First-principles data

compound	space group	case	method	result
NbZrSrKO6	No. 129	biaxial ε_∥ = +2.25%, (001) plane	r2SCAN	strain component in the direction normal to (001) -0.922 %
intermetallic CaMnZn	No. 129	-	LAK	DOS within ~0.2 eV of E_F 0.516 states/eV per atom; spin polarization P close to the Fermi level 3.88 %; maximum atom-resolved spin moment 3.788 μB